First-principles data

formula & space group & case & functional & result \\
\hline
tetragonal CrN & I4/mmm & +2% biaxial strain in the (110) plane & PBEsol+DMFT & largest lasting moment of a d shell in the paramagnet 2.800 μB; largest instantaneous moment of a d shell 3.018 μB \\
tetragonal Hf$_{3}$RuRh$_{2}$ & P4/mmm & - & PBEsol+DMFT & largest lasting moment of a d shell in the paramagnet 0.102 μB; largest instantaneous moment of a d shell 1.464 μB; mass enhancement of the quasiparticles 1.075 \\
monoclinic VOCl$_{2}$ & C2/m & on the lattice of NbOCl2 & PBEsol+DMFT & largest lasting moment of a d shell in the paramagnet 1.046 μB; largest instantaneous moment of a d shell 1.669 μB; mass enhancement of the quasiparticles 4.321 \\
Hf2VS2Se4 & P-3m1 & +1.6% uniaxial strain along [0001] & PBEsol+DMFT & largest lasting moment of a d shell in the paramagnet 0.973 μB; largest instantaneous moment of a d shell 1.986 μB; mass enhancement of the quasiparticles 1.934 \\